{"compound": "In3BP4", "space_group": "Amm2", "method": "LDA", "atomic volume [Å³/atom]": 21.0}
{"compound": "AgLa₄Mg₃", "space_group": "#123", "method": "r2SCAN", "lattice parameter along the a axis [Å]": 3.949, "unit-cell edge length c [Å]": 15.58, "theoretical density [g/cm^3]": 5.035, "nearest-neighbor distance averaged over all atoms [Å]": 3.379}
{"compound": "ScAg2AsS4", "space_group": "P2/m", "method": "PET-MAD-S 1.6+D3(BJ) (machine-learned potential)", "compression modulus [GPa]": 78}
{"compound": "GaCoFe₁₄", "space_group": "#65", "method": "PET-OMat-S (machine-learned potential)", "Hill-averaged shear modulus GH [GPa]": 74.94, "E_VRH [GPa]": 191.2, "isotropic Poisson ratio (VRH)": 0.276, "longitudinal wave speed cL in a polycrystal [km s⁻¹]": 5.457, "speed of sound (shear waves, polycrystal) [km s⁻¹]": 3.036, "Debye temperature (elastic) [K]": 444.4}
{"compound": "CdZn₅SiO₈", "space_group": "#71", "method": "SevenNet-0 (machine-learned potential)", "atomic volume [Å³/atom]": 11.0}
{"compound": "Al₂NiRu₄W", "space_group": "#166", "method": "PBEsol+DMFT", "largest persistent d-electron local moment in the paramagnet [μ_B]": 0.235, "largest instantaneous d-electron local moment [μ_B]": 1.468, "m*/m_band": 1.351}
{"compound": "Ba3CaTe2Se2", "space_group": "Ima2", "method": "PET-MAD-S 1.6 (machine-learned potential)", "formation energy per atom [eV atom⁻¹]": -2.21}
{"compound": "hexagonal La₂O₃", "system": "[11̄00], [0001] shear strain component = +4.5%", "method": "PBEsol+D3(BJ)", "remark": "doubtful", "mh* (harmonic average over directions) [mₑ]": 1.436}
{"compound": "Pd7Cd", "space_group": "Fm-3m", "method": "PBEsol", "remark": "without LO-TO splitting", "highest Γ-point phonon frequency [cm⁻¹]": 229}
{"compound": "CH₄", "space_group": "#217", "method": "mBJ", "E_onset (α = 10 μm⁻¹) [eV]": 12.68, "R(589 nm) [%]": 1.477, "589 nm refractive index": 1.277, "589 nm extinction coefficient": 0.000, "193 nm refractive index": 1.315, "193 nm extinction coefficient": 0.000}
{"compound": "WNiSe₄", "space_group": "#13", "system": "+1.5% [100] uniaxial strain", "method": "SevenNet-l3i5 (machine-learned potential)", "atomic volume [Å³/atom]": 19.3}
{"compound": "Hg₂ZrSb", "space_group": "#119", "method": "PBEsol", "Debye temperature (elastic) [K]": 207.0}
{"compound": "AlSnMg₆", "space_group": "#123", "system": "at the lattice parameters of Mg₆GaAl", "method": "PBEsol", "compression modulus [GPa]": 56}
{"compound": "YAuOS", "space_group": "Cmme", "method": "mBEEF", "remark": "doubtful: it includes the strain energy of another functional's geometry", "formation energy per atom [eV atom⁻¹]": -2.14}
{"compound": "SnCaO₃", "space_group": "#148", "system": "[11̄00], [112̄0] shear strain component = +2.25%", "method": "r2SCAN", "median energy of optical transitions [eV]": 9.590, "strain energy [meV atom⁻¹]": 1.344, "shear stress component [GPa]": 1.423}
{"compound": "C10H12N2", "space_group": "Cc", "system": "at 1 GPa", "method": "GW (G0W0@r²SCAN)", "computed Eg^dir [eV]": 5.009}
{"compound": "Mg3HfTi2Ag6", "space_group": "Cmmm", "system": "+2% uniaxial strain along [100]", "method": "r2SCAN", "atomic volume [Å³/atom]": 18.1}
{"compound": "CrTi₂N₃", "space_group": "#139", "system": "under biaxial strain of -1.5% in the (001) plane", "method": "LDA", "magnetization M [μB/atom]": 0.28}
{"compound": "double perovskite WMnBa₂O₆", "method": "r2SCAN", "remark": "not the ground state", "compression modulus [GPa]": 137}
{"compound": "ordered PbS₀.₅Te₀.₅", "space_group": "#160", "system": "under biaxial strain of -0.5% in the (0001) plane", "method": "r2SCAN", "perpendicular strain ε⊥ along the (0001) normal [%]": 0.530}
{"compound": "V2Cu", "space_group": "P-3m1", "method": "r2SCAN", "atomic volume [Å³/atom]": 12.8}
{"compound": "Al₃ZnAsSe₄", "space_group": "#1", "method": "TASK", "remark": "doubtful", "electron effective mass m* [mₑ]": 0.39}
{"compound": "PtZr₃S₈", "space_group": "#164", "method": "SCAN0", "computed band gap [eV]": 2.27}
{"compound": "ZnAg₂GeS₂Se₂", "space_group": "#42", "method": "mBEEF", "remark": "doubtful: it includes the strain energy of another functional's geometry", "formation energy per atom [eV atom⁻¹]": -0.37}
{"compound": "Sn₂BaRb₂Se₄", "space_group": "#12", "method": "HSE06", "computed Eg^dir [eV]": 1.261}
{"compound": "GaInCo₂Ir₂Hf₂", "space_group": "#115", "system": "under biaxial strain of -2% in the (001) plane", "method": "PET-OMat-S (machine-learned potential)", "strain energy [meV atom⁻¹]": 8.954, "average in-plane stress (tensile positive) [GPa]": -4.473}
{"compound": "Zn₅MgSe₂Te₄", "space_group": "#156", "system": "at the lattice parameters of MgCd₅Se₂Te₄", "method": "PET-OMat-S (machine-learned potential)", "Hill-averaged shear modulus GH [GPa]": 13.54, "E_VRH [GPa]": 32.17, "c11 [GPa]": 33.78, "c12 [GPa]": 12.48, "c13 [GPa]": 4.32, "c33 [GPa]": 44.85}
{"compound": "CoTi₃Hf₃SeS", "space_group": "#174", "system": "under biaxial strain of -1.6% in the (0001) plane", "method": "PBEsol+DMFT", "largest persistent d-electron local moment in the paramagnet [μ_B]": 0.148, "largest instantaneous d-electron local moment [μ_B]": 1.614, "m*/m_band": 1.136}
{"compound": "CIN", "space_group": "#160", "system": "1 GPa", "method": "rVV10", "electron effective mass m* [mₑ]": 0.89}
{"compound": "CdSb₂", "space_group": "#205", "method": "PET-MAD-S 1.6 (machine-learned potential)", "Hill-averaged shear modulus GH [GPa]": 4.67, "E_VRH [GPa]": 13.50, "structural energy difference relative to the I4122 form [meV atom⁻¹]": 192.1, "isotropic Poisson ratio (VRH)": 0.447, "longitudinal wave speed cL in a polycrystal [km s⁻¹]": 2.682, "speed of sound (shear waves, polycrystal) [km s⁻¹]": 0.832}
{"compound": "Mg3MnO4", "space_group": "Cmmm", "method": "HSE06", "remark": "not the ground state; doubtful: it includes the strain energy of another functional's geometry", "formation energy per atom [eV atom⁻¹]": -2.55}
{"compound": "In4AlP4Sb", "space_group": "Imm2", "system": "-3% biaxial strain in the (001) plane", "method": "HSE06", "computed Eg^dir [eV]": 0.957, "median energy of optical transitions [eV]": 4.699}